Crystal, Symmetry, Theory, Formation energy from the elements [eV per atom]
SrRh₂B₂N, I4/mmm, HSE06, -0.86